DFT results

## Ag2BC2 in #139
HSE12 results
lowest optical phonon at the zone centre (negative if imaginary): 49.79 cm⁻¹

## Cu2CdGeSe3Te in Cm, +1% uniaxial strain along [010], other dimensions held
DFT-LDA results
calculated band gap: 0.00 eV

## Ge2SSe in I-42d
GGA-PBEsol results
density of states within about 0.2 eV of the Fermi level: 0.372 states/eV per atom

## AlCdCuS3 in #8
PET-MAD-S 1.6 (machine-learned potential) results
volume: 20.4 Å³/atom